According to BLYP, AlGaO3 (R-3) (remark: doubtful: it includes the strain energy of another functional's geometry) has a relative energy E_rel (reference: R3c ordering) of 17.04 meV atom⁻¹.
At the HSE03 level, scandium orthoaluminate (R32) (R3 atomic arrangement with 29% mixed pairs) (remark: doubtful: it includes the strain energy of another functional's geometry) shows a relative energy E_rel (reference: R3c ordering) of 38.74 meV atom⁻¹.
According to MACE-MPA-0 (machine-learned potential), GaO3Sc (R-3) (R-3 atomic arrangement with 25% mixed pairs) has a relative energy E_rel (reference: R3c ordering) of 1.979 meV atom⁻¹.
At the GGA-PBEsol level, lithium metaniobate (R3) (R3 atomic arrangement with 43% mixed pairs) shows a relative energy E_rel (reference: R3c ordering) of 145.7 meV atom⁻¹.